Calculated properties

When SrIr2O6 [P-31m, No. 162] is calculated with DFT-LDA (remark: doubtful: it includes the strain energy of another functional's geometry), the ΔE_f is -1.70 eV per atom.
When MgLa2IrO6 (010) [P21/c, No. 14] (8.4 Å thick film) is calculated with HSE06 hybrid DFT, the ionization potential (IP) is 5.29 eV.
When MgZr3Ru4 [C2/m, No. 12] is calculated with SOGGA, the density of states N(E) averaged over approximately E_F ± 0.4 eV is 0.560 states/eV per atom.
Experiment gives BeTe (F-43m) a band gap of 2.8 eV (indirect). We ran r2SCAN meta-GGA on beryllium telluride (BeTe) [P42/mnm, No. 136] and found that its theoretical maximum bandgap in the neighbourhood of the Fermi energy is 2.314 eV and its theoretical HOMO-LUMO gap is 2.314 eV.
When a (110)-oriented film of CaMgYZn (thickness ~10 Å, Ba replacing the outermost Ca atoms) is calculated with vdW-DF3-opt1, the work function Φ is 2.92 eV.
We ran r2SCAN+SOC on hexagonal ScRuSi (10-10) (5.9 Å thick film) and found that its density of states N(E) averaged over approximately E_F ± 0.2 eV is 0.761 states/eV per atom.
When NbNiSi [P4/nmm, No. 129] is calculated with r2SCAN meta-GGA, the lattice constant a is 3.551 Å and the unit-cell edge length c is 6.412 Å.
We ran OFR2 on CrRu3Al2 [Cmmm, No. 65] and found that its magnetic moment is 0.15 μ_B/atom.
We ran HSE06 hybrid DFT on a neutral copper vacancy in SrCu2SnSb2 [P-3m1, No. 164] (supercell size: 24 atoms, reference: pure elements) (remark: doubtful: it includes the strain energy of another functional's geometry) and found that its energy of formation is 0.39 eV.
We ran AM05 on a neutral phosphorus interstitial in ZrNiSi [Pnma, No. 62] (supercell size: 24 atoms, reference: pure elements) (remark: doubtful: it includes the strain energy of another functional's geometry) and found that its energy of formation is 0.85 eV.
When a neutral aluminum vacancy (site 2 of 3) in Ga2Al3N4P [R3m, No. 160] (supercell size: 30 atoms, reference: pure elements) is calculated with DFT-LDA (remark: doubtful: it includes the strain energy of another functional's geometry), the energy of formation is 0.63 eV.
When a lithium atom occupying a platinum lattice site in γ′-Pt3Al (1 of 24 replaced) is calculated with HSE06 hybrid DFT, the density of states N(E) averaged over approximately E_F ± 0.4 eV is 0.413 states/eV per atom.
When BaTl2MoWO8 [R3m, No. 160] is calculated with HSE06 hybrid DFT, the ΔE_f is -2.07 eV per atom.
We ran GGA-PBEsol on the (110) surface of Cr4Ga [I4/m] (9.0 Å film) and found that its surface energy σ is 3.65 J/m².
We ran r2SCAN meta-GGA on mercury polonide (HgPo) [P3121, No. 152] and found that its min. optical phonon freq. at Γ (imag. as negative) is 19.57 1/cm.
When a neutral oxygen vacancy (4-fold site) in Ni3O4 [Cmmm, No. 65] (simulation box of 28 atoms) is calculated with r2SCAN meta-GGA (remark: doubtful), the average nearest-neighbor outward relaxation at the defect site is -0.037 Å and the maximum host-atom displacement Δr_max is 0.136 Å.
We ran GGA-PBEsol on Ba2Sc2O2Te3 [C2/m, No. 12] and found that its average electron effective mass is 0.48 mₑ.
We ran HISS on CoPt3Ni2Al5Cd [P1, No. 1] (distant pair) (remark: not the ground state) and found that its density of states N(E) averaged over approximately E_F ± 0.4 eV is 0.190 states/eV per atom, its spin polarization ratio near the Fermi energy is 8.81 %, its total spin magnetic moment of the cell is 5.652 μB and its maximum site-projected spin moment is 1.804 μB.
We ran r2SCAN meta-GGA on Ti2SiN [P63/mmc, No. 194] and found that its density of states N(E) averaged over approximately E_F ± 0.4 eV is 0.402 states/eV per atom.
When a sheet of Mo2SeTe3 [P2/m] (1 layer) is calculated with rVV10, the theoretical band gap is 1.09 eV.
When NiZn13 (100) [C2/m, No. 12] (10.4 Å thick film) is calculated with r2SCAN meta-GGA, the surface energy σ is 0.98 J/m².
We ran r2SCAN meta-GGA on a neutral aluminum vacancy (site 1 of 6) in Al6N4PSb [Cm, No. 8] (supercell size: 24 atoms, reference: pure elements) and found that its energy of formation is 2.39 eV.
We ran GGA-PBEsol on FrAsH [C2/m] (remark: doubtful: the gap is so narrow that the bands may be inverted) and found that its average electron effective mass is 0.29 mₑ.
We ran r2SCAN meta-GGA on Mg substituting for Nb in rhombohedral KNbO3 [R3m] (25% Mg) and found that its total spin magnetic moment of the cell is 3 μB and its maximum site-projected spin moment is 0.704 μB.
When Sc4ZrPd5 (110) [P4/mmm, No. 123] (4.6 Å thick film) is calculated with HSE06 hybrid DFT, the theoretical band gap is 0.00 eV.
We ran GGA-PBEsol on a gallium atom occupying a zinc lattice site in Zn2AlNO2 [Cmc21, No. 36] (1 of 12 replaced) and found that its theoretical maximum bandgap in the neighbourhood of the Fermi energy is 1.661 eV and its theoretical HOMO-LUMO gap is 0.000 eV.
We ran GGA-PBEsol on Nb3CoRu2Si3 [Amm2, No. 38] and found that its ΔE_f is -0.70 eV per atom.
When Rb2NaHgF6 (100) [I4/m, No. 87] (12.3 Å thick film) is calculated with r2SCAN meta-GGA, the work function Φ is 7.41 eV.
When perovskite potassium vanadium trifluoride [Pm-3m, No. 221] is calculated with vdW-DF-C09 (remark: not the ground state), the maximum site-projected spin moment is 2.670 μB.
We ran mBEEF on Hf2PdGe2 (100) [P4/mbm, No. 127] (13.1 Å thick film) (remark: doubtful: it includes the strain energy of another functional's geometry) and found that its surface energy σ is 1.87 J/m².
We ran LC-ωPBE on a neutral helium interstitial in Ag2AlAsS4 [P1, No. 1] (simulation box of 32 atoms) and found that its theoretical maximum bandgap in the neighbourhood of the Fermi energy is 7.175 eV and its theoretical HOMO-LUMO gap is 7.175 eV.
We ran HSE06 hybrid DFT on a neutral tellurium vacancy (4-fold site) in NiAuTe4 [P2/m, No. 10] (supercell size: 24 atoms, reference: pure elements) (remark: doubtful: it includes the strain energy of another functional's geometry) and found that its energy of formation is 0.32 eV.